Calculated properties

1. Mo-Pt compound Mo5Pt3 [#65]: DFT-HSE06 calculated band gap 0.00 eV
2. Sc-Ti-Ni compound ScTiNi4 [#216]: MACE-MPA-0 (machine-learned potential) (remark: without LO-TO splitting) top optical phonon 338 cm-1
3. gallium telluride Ga2Te5 [#87], +2.4% biaxial strain in the (001) plane: DFT-PBEsol volume 31.2 Å³/atom
4. calcium yttrium phosphide CaY2P [#166]: DFT-PBEsol volume 30.5 Å³/atom
5. GeAs2Te4 [R-3m], -1.2% biaxial strain in the (0001) plane: DFT (LDA) energy relative to the unstrained cell 2.334 meV/atom, mean in-plane stress, positive in tension -1.185 GPa
6. La-Cu-In compound La4CuIn3 [#25]: PET-OMat-S (machine-learned potential) lowest optical phonon at the zone centre (negative if imaginary) 21.81 cm⁻¹
7. Ba4Mg2Sb3As [#8]: DFT-r2SCAN volume 37.3 Å³/atom
8. Mo-Cu-Al compound Mo2CuAl [#139]: PET-OMAD-S (machine-learned potential) energy of formation 0.03 eV/atom
9. titanium indium sulfide Ti2InS [#160]: SevenNet-l3i5 (machine-learned potential) energy of formation -0.84 eV/atom
10. Y-Cd-Ag compound Y3Cd2Ag [#123]: PET-MAD-S 1.6 (machine-learned potential) energy of formation -0.38 eV/atom
11. BaMn2Sb2 [I4/mmm], +1% uniaxial strain along [100]: MACE-MPA-0 (machine-learned potential) (remark: not the ground state) energy relative to the unstrained cell 0.434 meV/atom, uniaxial stress, positive in tension 0.535 GPa
12. cesium rubidium cadmium arsenide CsRbCd2As2 [#99]: DFT-r2SCAN mean electron mass 0.23 m_e